DFT results

crystal	case	method	remark	shortest interatomic distance from Ir [Å]
Ir interstitial in a-Si2N2O	for q = +1, averaged over cells with only the lowest-energy site of each counted	r²SCAN	this method missed its lab check; a learned potential made the glass; the guest binds to a flaw of the glass in some cells	1.94